| compound | space group | case | theory | result |
|---|---|---|---|---|
| Ag<sub>2</sub>In<sub>2</sub>Te<sub>3</sub>Se | C2, #5 | holes | HSE06 with spin–orbit coupling | Seebeck coefficient at 300 K and a carrier concentration of 1e+18 cm⁻³ 419 μV K⁻¹; Seebeck coefficient at 300 K and a carrier concentration of 1e+19 cm⁻³ 241 μV K⁻¹; Seebeck coefficient at 300 K and a carrier concentration of 1e+20 cm⁻³ 106 μV K⁻¹; Seebeck coefficient at 300 K and a carrier concentration of 1e+21 cm⁻³ 32 μV K⁻¹ |
| Tl<sub>4</sub>GeS<sub>4</sub> | Cc, #9 | holes | HSE06 with spin–orbit coupling | Seebeck coefficient at 300 K and a carrier concentration of 1e+18 cm⁻³ 672 μV K⁻¹; Seebeck coefficient at 300 K and a carrier concentration of 1e+19 cm⁻³ 474 μV K⁻¹; Seebeck coefficient at 300 K and a carrier concentration of 1e+20 cm⁻³ 275 μV K⁻¹; Seebeck coefficient at 300 K and a carrier concentration of 1e+21 cm⁻³ 75 μV K⁻¹ |
| Ti<sub>3</sub>O<sub>3</sub>N<sub>2</sub> | Cmcm, #63 | CB electrons | HSE06 with spin–orbit coupling | Seebeck coefficient at 300 K and a carrier concentration of 1e+18 cm⁻³ -561 μV K⁻¹; Seebeck coefficient at 300 K and a carrier concentration of 1e+19 cm⁻³ -364 μV K⁻¹; Seebeck coefficient at 300 K and a carrier concentration of 1e+20 cm⁻³ -183 μV K⁻¹; Seebeck coefficient at 300 K and a carrier concentration of 1e+21 cm⁻³ -66 μV K⁻¹ |
| huntite-type LaSc<sub>3</sub>(BO<sub>3</sub>)<sub>4</sub> | - | holes | r²SCAN with spin–orbit coupling | Seebeck coefficient at 300 K and a carrier concentration of 1e+18 cm⁻³ 566 μV K⁻¹; Seebeck coefficient at 300 K and a carrier concentration of 1e+19 cm⁻³ 370 μV K⁻¹; Seebeck coefficient at 300 K and a carrier concentration of 1e+20 cm⁻³ 184 μV K⁻¹; Seebeck coefficient at 300 K and a carrier concentration of 1e+21 cm⁻³ 59 μV K⁻¹ |
| AgHgVO<sub>4</sub> | C2, #5 | CB electrons | r²SCAN with spin–orbit coupling | Seebeck coefficient at 300 K and a carrier concentration of 1e+18 cm⁻³ -546 μV K⁻¹; Seebeck coefficient at 300 K and a carrier concentration of 1e+19 cm⁻³ -350 μV K⁻¹; Seebeck coefficient at 300 K and a carrier concentration of 1e+20 cm⁻³ -166 μV K⁻¹; Seebeck coefficient at 300 K and a carrier concentration of 1e+21 cm⁻³ -56 μV K⁻¹ |
| CaBi6V4O20 | P-1 | holes | HSE06 with spin–orbit coupling | Seebeck coefficient at 300 K and a carrier concentration of 1e+18 cm⁻³ 673 μV K⁻¹; Seebeck coefficient at 300 K and a carrier concentration of 1e+19 cm⁻³ 474 μV K⁻¹; Seebeck coefficient at 300 K and a carrier concentration of 1e+20 cm⁻³ 278 μV K⁻¹; Seebeck coefficient at 300 K and a carrier concentration of 1e+21 cm⁻³ 83 μV K⁻¹ |
| CdAlSbS | R3m, #160 | CB electrons | HSE06 with spin–orbit coupling | Seebeck coefficient at 300 K and a carrier concentration of 1e+18 cm⁻³ -276 μV K⁻¹; Seebeck coefficient at 300 K and a carrier concentration of 1e+19 cm⁻³ -109 μV K⁻¹; Seebeck coefficient at 300 K and a carrier concentration of 1e+20 cm⁻³ -30 μV K⁻¹ |
| InGeO<sub>3</sub> | C2/c, #15 | holes | r²SCAN with spin–orbit coupling | Seebeck coefficient at 300 K and a carrier concentration of 1e+18 cm⁻³ 639 μV K⁻¹; Seebeck coefficient at 300 K and a carrier concentration of 1e+19 cm⁻³ 441 μV K⁻¹; Seebeck coefficient at 300 K and a carrier concentration of 1e+20 cm⁻³ 252 μV K⁻¹; Seebeck coefficient at 300 K and a carrier concentration of 1e+21 cm⁻³ 110 μV K⁻¹ |